{"formula": "cubic InNiPtHf (110)", "sg": "F-43m, no. 216", "case": "6.8 Å film", "xc": "HISS+SOC", "average DOS within approximately ±0.2 eV of the Fermi level [states/eV per atom]": 0.357}
{"formula": "trigonal Al3Pt2 (11-20)", "sg": "P-3m1, no. 164", "case": "8.4 Å film", "xc": "DFT-HSE06", "average DOS within approximately ±0.2 eV of the Fermi level [states/eV per atom]": 0.201}
{"formula": "hexagonal Ga3RuSr2 (10-10)", "sg": "P6_3/mmc, no. 194", "case": "9.9 Å film", "xc": "DFT-HSE06", "average DOS within approximately ±0.2 eV of the Fermi level [states/eV per atom]": 0.446}
{"formula": "BiNbZr3", "case": "slab model of the (001) surface, about 11 Å thick (on the ordered crystal's own axes), with As for the outermost Bi", "xc": "rMS-RPBEl", "average DOS within approximately ±0.2 eV of the Fermi level [states/eV per atom]": 1.191}
{"formula": "trigonal Mo3W4Nb2 (10-10)", "sg": "P-3m1, no. 164", "case": "7.8 Å film", "xc": "WC", "average DOS within approximately ±0.2 eV of the Fermi level [states/eV per atom]": 0.862}
{"formula": "tetragonal Pt8Te (001)", "sg": "I4/mmm, no. 139", "case": "4.0 Å film", "xc": "DFT-r2SCAN", "remark": "doubtful", "average DOS within approximately ±0.2 eV of the Fermi level [states/eV per atom]": 1.249}
{"formula": "TiNbGe", "sg": "P-62m", "case": "(10-10) surface, 17.8 Å film", "xc": "WC", "average DOS within approximately ±0.2 eV of the Fermi level [states/eV per atom]": 0.685}
{"formula": "tetragonal AlHfC2 (110)", "sg": "P4/mmm, no. 123", "case": "11.3 Å film", "xc": "HISS", "average DOS within approximately ±0.2 eV of the Fermi level [states/eV per atom]": 0.477}
{"formula": "NiNb2S4Se2", "sg": "C2/m", "case": "sheet, 1 layer", "xc": "rVV10", "average DOS within approximately ±0.2 eV of the Fermi level [states/eV per atom]": 0.206}
{"formula": "tetragonal Ag2Mg4Sr (001)", "sg": "P4_2/mnm, no. 136", "case": "4.6 Å film", "xc": "vdW-DF-C09", "remark": "doubtful", "average DOS within approximately ±0.2 eV of the Fermi level [states/eV per atom]": 0.481}
{"formula": "tetragonal CuPdHf (110)", "sg": "I4mm, no. 107", "case": "14.3 Å film", "xc": "HISS", "remark": "doubtful", "average DOS within approximately ±0.2 eV of the Fermi level [states/eV per atom]": 0.340}
{"formula": "BiIn3Ba", "case": "slab model of the (100) surface, about 7 Å thick, with Pb for the outermost In", "xc": "DFT-PBEsol", "remark": "doubtful", "average DOS within approximately ±0.2 eV of the Fermi level [states/eV per atom]": 0.547}